| Crystal | Space group | Method | Remark | Result |
|---|---|---|---|---|
| V2Mo3Ge2Si | Ibam | PBE | - | highest spin moment of any atom 0.000 μB |
| tin copper oxide SnCuO2 | P4mm, tetragonal | optB88-vdW | without LO-TO splitting | ω_max(Γ) 511 cm^-1 |
| ruthenium iridium silicide RuIrSi4 | P4/mmm, tetragonal | PBE | - | ρ 7.286 g cm⁻³; mean nearest-neighbour distance 2.463 Å; lattice parameter along the a axis 3.927 Å; c-axis length 5.995 Å; mean distance between the iridium site and the 8 closest atoms 2.481 Å |
| zirconium titanium tin sulfide Zr2TiSnS8 | C2/c, monoclinic | PET-OMat-S+D3(BJ) (machine-learned potential) | - | bulk elastic modulus 46 GPa |